Simulation summary

| formula | space group | case | functional | remark | result |
|---|---|---|---|---|---|
| Ag₂CdS₃SeSi | Cm | (110) slab, terminated by a half-occupied layer of Se over Ag, from the bulk band edges | DFT (r2SCAN) | - | E_vac − E_CBM 4.97 eV |
| Ag₃AlCa₃ | C2/m | (20-1) slab, terminated by Ca over Ca and Ag | DFT (r2SCAN) | - | tensile surface stress τ averaged over in-plane directions 0.4 N/m |
| GeI₆Mn₂ | P-31m | - | r²SCAN+U+rVV10 | - | energy of exfoliation 13.0 meV Å⁻²; energy of exfoliation 66 meV per atom; ionization potential (IP) of the isolated layer 6.12 eV |
| In₂O₇Ti₂ | C2/m | oxygen self-interstitial | r²SCAN with HSE06 band edges | further charges may be stable | transition level ε(2+/1+) measured from the VBM 0.84 eV; transition level ε(2+/1+) measured down from the CBM 4.02 eV; transition level ε(1+/0) measured from the VBM 1.16 eV; transition level ε(1+/0) measured down from the CBM 3.70 eV; transition level ε(0/2−) measured from the VBM 2.68 eV; transition level ε(0/2−) measured down from the CBM 2.19 eV |
| FeNb₂Se₁₀V | Pm | - | r²SCAN+rVV10 | - | energy of exfoliation 24.5 meV Å⁻²; energy of exfoliation 64 meV per atom; monolayer density of states at the Fermi level 0.31 per eV per atom; work function difference ΔΦ between the two faces of the monolayer 0.06 eV; layer thickness d (between outermost atomic centres) 7.56 Å |
| ordered Cd₀.₅Zn₀.₅Se | I-42d | substitutional europium on the cadmium site, under the most favorable growth conditions for the defect | r²SCAN+rVV10 with HSE06 band edges | - | midgap formation energy 1.28 eV |
| Ba₃Hf₂Se₇ | Cmmm | - | r²SCAN+rVV10 | - | energy of exfoliation 22.8 meV Å⁻²; energy of exfoliation 51 meV per atom; exfoliation energy for a more favorable stacking order 48.9 meV Å⁻² |
| BaTe | P63/mmc | Na on Ba's site | hybrid DFT (HSE06) | further charges may be stable | transition level ε(1+/1−) measured from the VBM 0.15 eV; transition level ε(1+/1−) measured down from the CBM 1.86 eV |